crystal, space group, case, method, theoretical band gap [eV], measured
TiCuZnGa, #47, -, DFT (PBEsol), 0.0, -
Cs2HgGeSe4, I-42m, -, DFT-LDA, 1.3, -
TiZr₂Zn₃, #123, -, WC, 0.0, -
tristrontium aluminate, #139, "+1.6% equibiaxial strain in (001), other strain components zero", r2SCAN meta-GGA, 2.6, unstrained Sr3Al2O6 (Pa-3): band gap = 6.3 eV
Ta₄RhAu₃, #139, -, HSE12, 0.0, -
Mg₄SnTe₅, #71, -, r2SCAN meta-GGA, 0.2, -
AgLi2LaP2, P-3m1, -, HSE06 hybrid DFT, 0.8, -
YSc₃Al₄Pb₄, #8, -, HSE06 hybrid DFT, 0.0, -
PbMgSSe, #115, -, HSE06 hybrid DFT, 1.6, -
PdPt₃Ag₂S₆, #12, -, r2SCAN meta-GGA, 0.5, -
Sc₂CuAgSe₄, #8, -, DD-RSH-CAM, 2.2, -
Al₅P₂Sb₃, #5, -, rMGGAC, 1.8, -